DFT results

- Si(100)-(2×1), with one Cl on each dimer atom, after replacing 6.8 Cl per nm² by F, 1.18 nm² cell: r2SCAN+rVV10 (remark: from a provisional projection) pre-modification mean ICOHP of the Si-Si back bonds that survive, at surface Si that becomes bonded to 1 added F -5.29 eV, ICOHP_avg,after of retained Si–Si back bonds for surface Si coordinated by 1 added F -5.50 eV